DFT results

DFT (PBE) predicts that Ge3 Si1 in P6_3mc has a calculated minimum vertical band gap of 0.190 eV.